Calculated properties

Crystal	Space group	Theory	Result
monoclinic Cs$_3$La$_2$CeTe$_6$	C2/m, No. 12	r2SCAN+rVV10	Ce magnetic moment 1.04 Bohr magnetons
Cs2NaAmCl6	Fm-3m	r2SCAN+rVV10	Am magnetic moment 5.71 Bohr magnetons